Cu1 In1 Ni1 (Imma) by DFT-HSE06 => calculated Eg 0.00 eV